Formula, Case, Method, Remark, Zn–N distance between the reacting atoms in the transition state [Å], C–Al distance between the reacting atoms in the transition state [Å], Zn–C distance between the reacting atoms in the transition state [Å], N–Al distance between the reacting atoms in the transition state [Å]
OH-terminated amorphous Al₂O₃ (7.2 OH nm⁻²), "reaction [C6H6N]* + ZnEt2 → Et* + [C6H6N]ZnEt (ZnEt2 = diethylzinc) at a full inhibitor layer of aniline (bound by aniline + OH* → C6H6N* + H2O; 4.5 per nm²), slab cell with a surface area of 1.11 nm²", r2SCAN+rVV10, one patch of a glass that a learned potential made; the slab has a lower form, 2.09, 2.25, 2.08, 2.01